rhombohedral Na3AgGaVO4 (R3m, No. 160), wavelength: 633, thickness: 10 by DFT (r2SCAN) → redness a* 5, yellowness b* 44, chroma C* 45, share of sunlight that a flat surface absorbs 48 %, transmittance of daylight through a film 10 nm thick 93 %, mean absorption of a small sphere in water from 400 to 700 nm 30.3 μm² per μm³
Pd3S (Cmcm), spin-orbit: if heavy by DFT (r2SCAN) → phonon-limited resistivity at 300 K along the best direction in r2SCAN, with any correction for spin-orbit coupling 18.40 μΩ cm, ratio of the highest to the lowest resistivity by direction in r2SCAN, with any correction for spin-orbit coupling 2.63, phonon-limited resistivity at 77 K by Ziman's formula 5.40 μΩ cm, rise of the phonon-limited resistivity with temperature at 300 K in r2SCAN, with any correction for spin-orbit coupling 0.360 % per K, Drude lifetime of the electrons at 300 K in r2SCAN, with any correction for spin-orbit coupling 20.8 fs, plasma energy in r2SCAN, with any correction for spin-orbit coupling 2.80 eV
hexagonal La(CO3)(NO3) (P-6m2, No. 187) by r²SCAN+rVV10 → energy of formation -1.78 eV per atom
trigonal CdI (P-3m1, No. 164) by DD-RSH-CAM with spin-orbit coupling → calculated band gap 3.09 eV
hexagonal KSnSb (P63mc, No. 186), temperature: 600, carriers: electrons, doping: 19 by DFT (r2SCAN) → mobility of electrons at 600 K by AMSET along the second-best axis 117 cm²/(V s), share of polar phonons in the pure crystal's scattering of electrons at 600 K 84 %, rate at which polar phonons scatter electrons in the pure crystal at 600 K 57.8 per ps, mobility with 10¹⁹ electrons per cm³ at 600 K by AMSET 78 cm²/(V s), conductivity with 10¹⁹ electrons per cm³ at 600 K by AMSET 125 S/cm, peak power factor with electrons at 600 K by AMSET along the best axis 51.1 μW/(cm K²)
triclinic Ga2OCl4 (P-1, No. 2) by r²SCAN+rVV10 → volume 23.4 Å³ per atom
In5SnSb3Te (P1) by hybrid DFT (HSE06) → calculated least direct gap 0.31 eV
cubic Fe7Ge (Im-3m, No. 229) by DFT (r2SCAN) → density 8.09 g/cm³, energy above competing phases -6 meV/atom, states at Fermi level 0.44 per eV per atom
tetragonal MgPd4Al3 (I4/mmm, No. 139) by DFT (r2SCAN) → energy of formation -0.87 eV per atom
SrGd2O4 (Pnma) by DFT (r2SCAN) → net moment 0.00 μB per atom
SbOF (P212121) by r²SCAN+D4 → calculated band gap 4.07 eV
tetragonal Na4Ag3Al10Si4 (I4/mmm, No. 139), spin-orbit: if heavy by DFT (r2SCAN) → resistivity at 300 K of a square wire 8 nm wide in r2SCAN, with any correction for spin-orbit coupling 29.2 μΩ cm
orthorhombic Mn8InSn3S16 (Pmmm, No. 47) by DFT (r2SCAN) → density 4.23 g/cm³, energy above competing phases 37 meV/atom, cohesive energy 3.88 eV/atom, states at Fermi level 0.09 per eV per atom
ZrNbWO6(AsO4) (P2), carriers: holes by HSE06 with spin-orbit coupling where it matters, at 300 K → density-of-states mass of the holes in HSE06 4.74 mₑ
half-Heusler NbCoGe by DFT (r2SCAN) → density 8.18 g/cm³, energy above competing phases -185 meV/atom, cohesive energy 5.52 eV/atom
trigonal Li5Ag4Sb3 (P31m, No. 157) by DFT (r2SCAN) → density 6.18 g/cm³, energy above competing phases 9 meV/atom, cohesive energy 2.66 eV/atom, states at Fermi level 0.01 per eV per atom
rhombohedral Ba3Y2Ge2Se4 (R-3m, No. 166) by r²SCAN+rVV10 → calculated band gap 0.00 eV
rhombohedral AgSbTe3 (R-3m, No. 166) by r²SCAN+rVV10 → volume 28.2 Å³ per atom
In2SnTa2O6 (R-3) by r²SCAN+rVV10 → volume 16.0 Å³ per atom
monoclinic Pb7Bi4Te11Se2 (C2/m, No. 12) by strained cells' levels (r²SCAN, without spin-orbit coupling) → electrons' deformation potential 3.1 eV
monoclinic Cs3Ga2(AsO4)3 (Cm, No. 8) by DFT (r2SCAN) → net moment 0.00 μB per atom
trigonal CaV2W4S12 (P-31m, No. 162) by r²SCAN+rVV10 → shear modulus 38 GPa, Young's modulus 95 GPa
tetragonal BaSnP2 (I-42d, No. 122), temperature: 600, bands: hse06, carriers: electrons, doping: 19 by r²SCAN's bands fitted to HSE06's (with spin-orbit coupling) → band gap of the bands used, in HSE06 with spin-orbit coupling 1.39 eV
NaCaSi4 (R-3m) by r²SCAN, for the best-conducting or the mean polarisation (remark: above a zero of ε1 at 1.02 eV that is too damped to count) → energy of the lowest plasmon for the best-conducting or the mean polarisation 14.23 eV
orthorhombic GeSeS (I212121, No. 24) by r²SCAN+rVV10 → bulk modulus 25 GPa
BiTe4I (P3m1), (01-14) surface by DFT (r2SCAN) → surface energy 0.21 J/m²
LuCuZn2Te4 (R3m) by r²SCAN+rVV10 → bulk modulus 52 GPa
ScIn17N18 (R3m), (01-12) surface by r²SCAN+rVV10 (remark: may be polar) → surface energy 2.05 J/m²
titanium dioxide-II(110) (Pbcn, No. 60) by DFT (r2SCAN) → surface energy 1.12 J/m² [experiment: TiO2 (rutile, P42/mnm): mean surface energy 2.2 J/m² (calorimetry)]
MnNbTe (F-43m) by r²SCAN+rVV10 → density 8.75 g/cm³, energy above competing phases 259 meV/atom, cohesive energy 4.37 eV/atom
orthorhombic tin arsenide (Pnnm, No. 58) by r²SCAN+rVV10 → energy of formation -0.04 eV per atom
cubic Co4Si7P (P-43m, No. 215), spin-orbit: if heavy by DFT (r2SCAN) → phonon-limited resistivity at 300 K along the best direction in r2SCAN, with any correction for spin-orbit coupling 10.43 μΩ cm, ratio of the highest to the lowest resistivity by direction in r2SCAN, with any correction for spin-orbit coupling 1.00, phonon-limited resistivity at 77 K by Ziman's formula in r2SCAN, with any correction for spin-orbit coupling 0.91 μΩ cm, rise of the phonon-limited resistivity with temperature at 300 K in r2SCAN, with any correction for spin-orbit coupling 0.419 % per K, Drude lifetime of the electrons at 300 K in r2SCAN, with any correction for spin-orbit coupling 14.9 fs, plasma energy in r2SCAN, with any correction for spin-orbit coupling 5.61 eV